DFT results

crystal & system & method & remark & a_iso(²⁷Al) [MHz] & axial part b of the aluminum-27 hyperfine interaction (A∥ = A_iso + 2b) [MHz] \\
\hline
wurtzite aluminum nitride & gallium–oxygen defect pair (Ga_Al–O_N), charge 0, spin 1/2, about Cs symmetry, nucleus: Al with 4 N at 1.87 to 1.90 Å, 3.09 Å from the atom with the most spin, mean of 2 alike & r2SCAN on HSE06 geometries & this charge is never the stable one; the isotropic part lacks core polarization & 19.4 & 1.04 \\
corundum (aluminum oxide) & calcium–nitrogen defect pair (Ca_Al–N_O), charge -1, spin 1/2, about C1 symmetry, nucleus: Al with 1 N at 1.86 Å and 5 O at 1.87 to 2.01 Å, 1.86 Å from the atom with the most spin & PBEsol on HSE06 geometries & the isotropic part lacks core polarization & -32.0 & 0.84 \\